bare (111)-oriented Cu, band of the in-plane vibration of H bonded to three Cu (2 modes per cell) at the reacting site after the step EtSH → SEt* + H* (EtSH dissociates at a bond to H), 0.9 nm² supercell by DFT (PBEsol) (remark: such values missed their lab check in r2SCAN+rVV10; the product may have lower forms) -> harmonic band position averaged over modes with intensities as weights 844 1/cm
180° domain wall parallel to (314̄0) in BN (wurtzite, P6_3mc), kinked IDB*, kink spacing 3½ cells, migrating by kink motion, -4% biaxial strain perpendicular to the polar axis by r2SCAN meta-GGA (remark: not checked against measurements) -> domain wall formation energy per unit area 1055.7 mJ/m², domain-wall motion barrier per unit wall area 510.9 mJ/m², polarization change from one side of the DW to the other 455.0 μC/cm2
amorphous indium gallium zinc oxide with an atomic ratio of In:Ga:Zn = 4:2:3, In atom (bonded to 6 O; 3.67 Å from the defect) at interstitial H (charge +1; as a hydroxyl; nearest metals Zn at 2.3 Å, In at 2.6 Å, In at 2.6 Å, Zn at 2.6 Å and In at 3.0 Å) by LAK on r2SCAN geometries (remark: such values missed their lab check, which had only other elements; a learned potential made the glass; the structure isn't a minimum in HSE06; includes a lasting rearrangement of the glass) -> indium-115 quadrupolar coupling C_Q -222 MHz
Mo(C₆H₆)₂ on an a-SiO₂ surface with an OH density of 4.1 nm⁻², associative (non-dissociative) adsorption at 0.69 nm⁻² by r2SCAN+rVV10 (remark: one small patch, and a learned potential made the glass; the surface is metastable, as it has a lower form) -> E_def(surface) 0.15 eV, adsorbate contribution to the deformation energy 0.05 eV, adsorbate-surface interaction energy E_int at the adsorbed geometry -1.26 eV, nonlocal dispersion contribution to the adsorption energy -0.52 eV